Calculations on hexagonal Cs6CuAgO2 [P-6m2, No. 187] with PBE0 (remark: doubtful: it includes the strain energy of another functional's geometry) yield an energy of mixing from Cs3AgO and Cs3CuO in the P63/mmc structure of 0.138 meV/atom.